## hydroxylated monoclinic HfO2(-111) with 2.3 terminal and 2.3 bridging OH/nm², reaction O-H* + O-Zr(OH)3* → (O)2Zr(OH)2* + H2O (condensation; following O-H* + ZrCl4 → O-ZrCl3* + HCl and then O-ZrCl3* + H2O → O-ZrCl2(OH)* + HCl and then O-ZrCl2(OH)* + H2O → O-ZrCl(OH)2* + HCl and then O-ZrCl(OH)2* + H2O → O-Zr(OH)3* + HCl; the grafted Zr is bonded to two O and one OH of the surface), 1.31 nm² cell
transition-state theory on r²SCAN+rVV10 results
remark: not checked against measurements; the products lie above the transition state
base-10 logarithm of the barrier-crossing rate constant in s⁻¹ at 100 °C: 0.5
base-10 logarithm of the barrier-crossing rate constant in s⁻¹ at 200 °C: 2.8
base-10 logarithm of the barrier-crossing rate constant in s⁻¹ at 300 °C: 4.3
base-10 logarithm of the barrier-crossing rate constant in s⁻¹ at 400 °C: 5.4

## conversion of surface-bound CH3CH2OH to surface-bound CH3CH2O and one H adatom on Ir(111) with acac preadsorbed at an areal density of 3.1 nm⁻², 1.61 nm² cell, acac: acetylacetonate
rev-vdW-DF2 results
remark: this method missed its lab check on clean surfaces' barriers; the layer has a lower arrangement that the search missed; the layer rearranges into a lower form than its reference; the search may have missed a lower arrangement of the layer
intrinsic activation energy of the surface step, from the adsorbed reactant: 0.72 eV